When orthorhombic Li3Cl2At (Imm2, orthorhombic) is calculated with PET-MAD-S 1.6 (machine-learned potential), the volume per atom is 24.8 Å^3/atom.

We ran HISS on NaYIn2Br6 (R3) and found that its calculated energy gap is 4.56 eV.

We ran Stillinger-Weber (force field) on Hg3Zn3Se4Te2 (Cm) (at 0.5 GPa) and found that its minimum optical phonon frequency ω_min at the Γ point (imaginary modes negative) is 49.01 cm^-1.

When monoclinic Mo2SSe2Te (Pm, monoclinic) is calculated with LDA (remark: doubtful), the conduction-band effective mass is 0.60 m_0.

When hexagonal molybdenum tungsten selenide (MoWSe4) (P-6m2, hexagonal) is calculated with SevenNet-l3i5 (machine-learned potential) (remark: doubtful: it includes the strain energy of another functional's geometry), the formation energy per atom is -0.62 eV atom⁻¹.

We ran MACE-MPA-0 (machine-learned potential) on tetragonal Mg4Zn2GeO8 (I4/mmm, tetragonal) and found that its volume per atom is 10.4 Å^3/atom.

When hexagonal intermetallic BaAg2 (P6/mmm, hexagonal) is calculated with HSEsol, the calculated energy gap is 0.00 eV.

When rhombohedral Cd3SnSeTe3 (R3m, rhombohedral) (keeping the Cd3ZnSeTe3 lattice) is calculated with HSE06, the minimum optical phonon frequency ω_min at the Γ point (imaginary modes negative) is -30.72 cm^-1.

When BiLuO3 (R3c) is calculated with r2SCAN (remark: doubtful), the κL along the c axis at 300 K is 3.607 W/mK.

We ran PBEsol on cubic scandium aluminum nitride (Sc3AlN) (Pm-3m, cubic) and found that its calculated energy gap is 0.00 eV.

When monoclinic strontium aluminum arsenide (Sr3Al2As4) (C2/c, monoclinic) is calculated with HSE06, the calculated energy gap is 1.80 eV.

When CdZn7S7Se (P3m1) is calculated with r2SCAN, the minimum optical phonon frequency ω_min at the Γ point (imaginary modes negative) is 27.01 cm^-1, the mean κ_lat (T = 300 K) is 8.460 W/mK, the κph(300 K) perpendicular to the c axis is 9.779 W/mK and the Tr(κL)/3 at 300 K with zero isotopic mass variance is 8.841 W/mK.

When rhombohedral hafnium tin platinum selenide (HfSnPtSe6) (R3, rhombohedral) (at 4.5 GPa) is calculated with HSE12s, the calculated energy gap is 0.74 eV.

We ran LDA (VWN) on tetragonal Li2PbGeTe4 (I-42m, tetragonal) and found that its calculated energy gap is 0.36 eV.

When rhombohedral CdAl4P4Se (R3m, rhombohedral) is calculated with MACE-MPA-0 (machine-learned potential), the C44 is 27.76 GPa, the Poisson's ratio from the Hill-averaged bulk and shear moduli is 0.317, the longitudinal wave speed cL in a polycrystal is 6.357 km/s, the transverse sound velocity vt of the polycrystalline aggregate is 3.290 km/s and the Debye temperature derived from elastic moduli is 390.6 K.

When NaInS2 (P3m1) is calculated with AM05, the conduction-band effective mass is 0.20 m_0.